DFT results

We ran r²SCAN+D3(BJ) on CuInSn [P4/nmm] and found that its density of electronic states g(E) within roughly 0.2 eV on either side of the Fermi level is 0.383 states/eV per atom.